First-principles data

With scalar-relativistic CCSD(T), we obtain for an isolated pair of neutral Cu and Mo atoms (lowest electronic state found, head-on collision, by centre-of-mass energy) (remark: not checked against measurements; less sure, as one determinant describes the pair poorly) a distance of closest approach (at 3 eV) of 1.747 Å, a distance of closest approach (at 10 eV) of 1.534 Å, a distance of closest approach (at 30 eV) of 1.299 Å and a distance of closest approach (at 100 eV) of 1.037 Å.

Calculations on an isolated pair of neutral K and Ga atoms (lowest electronic state found, head-on collision, by centre-of-mass energy) with scalar-relativistic ωB97M-V (remark: not checked against measurements) yield a distance of closest approach (at 1 eV) of 2.262 Å, a distance of closest approach (at 3 eV) of 1.976 Å, a distance of closest approach (at 10 eV) of 1.613 Å, a distance of closest approach (at 30 eV) of 1.302 Å, a distance of closest approach (at 100 eV) of 0.991 Å and a distance of closest approach (at 300 eV) of 0.731 Å.

With scalar-relativistic PBE0, we obtain for the selenium–rubidium neutral-atom pair in isolation (lowest electronic state found, head-on collision, by centre-of-mass energy) (remark: not checked against measurements) a distance of closest approach (at 1 eV) of 2.090 Å, a distance of closest approach (at 3 eV) of 1.963 Å, a distance of closest approach (at 10 eV) of 1.719 Å, a distance of closest approach (at 30 eV) of 1.433 Å, a distance of closest approach (at 100 eV) of 1.127 Å and a distance of closest approach (at 300 eV) of 0.855 Å.

Calculations on the phosphorus–indium neutral-atom pair in isolation (lowest electronic state found, head-on collision, by centre-of-mass energy) with scalar-relativistic r2SCAN (remark: not checked against measurements) yield a distance of closest approach (at 1 eV) of 1.869 Å, a distance of closest approach (at 3 eV) of 1.754 Å, a distance of closest approach (at 10 eV) of 1.550 Å, a distance of closest approach (at 30 eV) of 1.306 Å, a distance of closest approach (at 100 eV) of 1.024 Å and a distance of closest approach (at 300 eV) of 0.795 Å.

With scalar-relativistic Hartree-Fock, we obtain for the molybdenum–xenon neutral-atom pair in isolation (lowest electronic state found, head-on collision, by centre-of-mass energy) (remark: not checked against measurements) a distance of closest approach (at 1000 eV) of 0.716 Å and a distance of closest approach (at 3000 eV) of 0.512 Å.

Calculations on a single gas-phase pair of neutral Cr atoms (lowest electronic state found, head-on collision, by centre-of-mass energy) with scalar-relativistic CCSD(T) (remark: not checked against measurements; less sure, as one determinant describes the pair poorly) yield a distance of closest approach (at 1 eV) of 1.454 Å, a distance of closest approach (at 3 eV) of 1.359 Å and a distance of closest approach (at 10 eV) of 1.223 Å.

With scalar-relativistic CCSD(T), we obtain for the boron–antimony neutral-atom pair in isolation (lowest electronic state found, head-on collision, by centre-of-mass energy) (remark: not checked against measurements) a distance of closest approach (at 1000 eV) of 0.4027 Å and a distance of closest approach (at 3000 eV) of 0.2545 Å.

With scalar-relativistic MP2, we obtain for the hydrogen–copper neutral-atom pair in isolation (lowest electronic state found, head-on collision, by centre-of-mass energy) (remark: not checked against measurements) a distance of closest approach (at 1000 eV) of 0.1585 Å and a distance of closest approach (at 3000 eV) of 0.0796 Å.